{"formula": "Pd2Ni3Fe3", "sg": "Cmmm", "xc": "optPBE-vdW", "remark": "doubtful: it includes the strain energy of another functional's geometry", "mixing energy relative to Fe3Pd5 and Fe3Ni5 in the Cmmm structure [meV atom⁻¹]": 28.69}
{"formula": "VTi3O8", "sg": "Immm", "xc": "DFT-r2SCAN", "calculated band gap [eV]": 0.27}